Task: estimate the DFT-LDA result for InGa3O6 [Cm] (remark: doubtful).
Answer: hole effective mass (harmonic mean over directions) 3.201 mₑ

Task: estimate the r2SCAN meta-GGA result for AlCo [No. 62].
Answer: net magnetization 0.4 Bohr magnetons per atom

Task: estimate the GGA-PBEsol result for KBSi2O6 [No. 19] (pressure: 1.5 GPa).
Answer: electron effective mass m* 0.52 mₑ

Q: What does GGA-PBE give for Sb2AlP2As [No. 156]?
A: The average volume per atom is 31 Å³/atom.

Q: What does GGA-PBEsol give for ordered Mg0.25Hg0.75O [No. 156]?
A: The average volume per atom is 16 Å³/atom.

Q: What does GGA-PBEsol give for TiZrBa2O6 [No. 123] ([100]–[001] shear strain: +1.2%)?
A: The energy relative to the unstrained structure is 0.621 meV atom⁻¹ and the σ_shear is 1.212 GPa.

Task: estimate the PET-OMAD-S (machine-learned potential) result for Y3LaN4 [No. 65] (biaxial ε_∥ = -2%, (001) plane).
Answer: energy relative to the unstrained structure 12.13 meV atom⁻¹ and half-trace of the in-plane stress tensor (compression negative) -6.394 GPa

Q: What does RPBE give for VLaO2S [No. 123] (remark: not the ground state)?
A: The DOS within ~0.2 eV of E_F is 0.544 states/eV per atom, the spin polarization near the Fermi level is 55.55 % and the maximum local spin moment is 1.168 μ_B.